Ti₄CuGaN₂ (P6̄m2) | BEEF-vdW (remark: doubtful: it includes the strain energy of another functional's geometry) | formation energy: -1.00 eV per atom